Computed values

La2PdPt3Si4 (space group #115) by DFT-r2SCAN -> resistivity–mean free path product along the worst axis 41.9 ×10⁻¹⁶ Ω m²
La2MnCu3Ge4 (space group #115) by DFT-r2SCAN -> density of states at the Fermi energy 0.23 per eV per atom
SnGe2As3 (space group #12) by r²SCAN+rVV10 -> DOS effective mass m*_DOS (holes) 0.92 m_0, valence band effective density of states Nv at room temperature 2.2e+19 cm⁻³, E(VB) − E(VB−1) 0.37 eV
K2ZrBr4Cl2 (space group C2/m) by r²SCAN+rVV10 -> size of the Zr NMR quadrupolar coupling CQ 20.1 MHz, highest Zr NQR frequency 6.01 MHz, zz component of the Br electric-field-gradient tensor in its principal axis system 10.2 ×10²¹ V/m², EFG asymmetry parameter η at the Br site 0.32, size of the Br NMR quadrupolar coupling CQ 76.4 MHz, highest Br NQR frequency 38.9 MHz
C16H17NO2S (space group #4) by r²SCAN+rVV10 shifted to the HSE06 gap -> n∞ 1.74, clamped-ion dielectric permittivity ε(∞) 3.02, refractive index at a wavelength of 589 nm 1.78, Δn (long-wavelength limit) 0.217, birefringence Δn at 589 nm 0.245, Abbe number Vd 27
La8AgSn2 (space group #12) by DFT-r2SCAN -> La 5d projected DOS at the Fermi level (states/eV per La atom) 1.09, La 4f projected DOS at the Fermi level (states/eV per La atom) 0.12, Ag 4d projected DOS at the Fermi level (states/eV per Ag atom) 0.078, Sn 5s projected DOS at the Fermi level (states/eV per Sn atom) 0.020, Sn 5p projected DOS at the Fermi level (states/eV per Sn atom) 0.20
Rh6CuIn5 (space group #65) by DFT-r2SCAN -> density of states at the Fermi energy 0.21 per eV per atom
soddyite (U2SiO8·2H2O) by DFT-r2SCAN -> me* (DOS) 14 m_0, Nc at room temperature 1.3e+21 cm⁻³, energy offset of the second conduction band from the first 0.00 eV, hole effective mass mh* 2.5 m_0, DOS effective mass m*_DOS (holes) 2.2 m_0, valence band effective density of states Nv at room temperature 8.1e+19 cm⁻³
CoPtGe2 (space group #11) by DFT-r2SCAN -> average interband ε₂ between 800 and 2500 nm 19
cubic Laves phase CaPd2 by DFT-r2SCAN -> density of states at the Fermi energy 0.55 per eV per atom
CaAg2F5 (space group #60) by DFT-r2SCAN -> density of states at the Fermi energy 0.13 per eV per atom
K2CdTe2 (space group #72) by r²SCAN+rVV10 shifted to the HSE06 gap -> n∞ 2.22, clamped-ion dielectric permittivity ε(∞) 4.94, refractive index at a wavelength of 589 nm 2.40, Δn (long-wavelength limit) 0.091, birefringence Δn at 589 nm 0.112, direct optical absorption onset E_onset at 1 μm⁻¹ 2.79 eV
Hf3Zn3Al (space group #44) by DFT-r2SCAN -> unscreened free-electron (Drude) plasma energy 3.85 eV, minimum principal-axis bare plasma energy ħω_p,min 2.19 eV, energy of the lowest-lying plasmon 16.33 eV, solar absorptivity of the opaque material 46 %, luminous transmittance T_lum for a 10 nm thin film 31 %, hyperbolic bandwidth 0.00 eV
C16H6S6 (space group #15) by r²SCAN+rVV10 -> E_hull 229 meV per atom, cohesion energy 5.41 eV atom⁻¹, D_calc 1.86 g/cc
YPt2In (space group P63/mmc) by DFT-r2SCAN -> ratio of absorption cross-section to particle volume for a small sphere suspended in water at wavelengths of 400 to 700 nm 22 μm²/μm³, ratio of absorption cross-section to particle volume for a small sphere suspended in water at wavelengths of 700 to 1350 nm 5.8 μm²/μm³
ordered Mg0.25Zn0.75 (space group #194) by DFT-r2SCAN -> 3d orbital population per Zn atom (occupied states) 10, occupied Zn 3d band centre relative to EF -8.08 eV
Ti5Re4Rh (space group P4/mmm) by DFT-r2SCAN -> mean Bader charge on titanium atoms 1.37 e, mean Bader charge on rhenium atoms -1.38 e, mean Bader charge on rhodium atoms -1.34 e
Mg3Ir3Zn2B (space group P-62m) by DFT-r2SCAN -> density of states at the Fermi energy 0.17 per eV per atom
Pd2Te (space group I4/mmm) by DFT-r2SCAN -> L* 81, CIELAB a* (+ red, − green) -2, CIELAB b* 3, CIELAB chroma 4
RbKIn2Pb2 (space group #99) by DFT-r2SCAN -> heat of formation -0.3 eV atom⁻¹
wurtzite-stannite Ag2HgSnS4 by r²SCAN + SOC -> spin splitting of the valence band 7 meV, α (VB spin splitting) 0.10 eV Å, spin-splitting energy ΔE (CB) 0.00 meV, k-linear conduction-band spin-splitting coefficient 0.14 eV Å
Nd2Ti4O11 (space group #15) by DFT-r2SCAN -> elastic stiffness C44 77.0 GPa, elastic stiffness C55 79.1 GPa, elastic stiffness C66 70.4 GPa, elastic stiffness C15 12.0 GPa, elastic stiffness C25 -7.8 GPa, elastic stiffness C35 -10.3 GPa
NdY2In3Se6 (space group #12) by r²SCAN+rVV10 -> heat of formation -1.5 eV atom⁻¹
CsMgF3 (space group Pm-3m) by DFT-r2SCAN -> bulk modulus B 73 GPa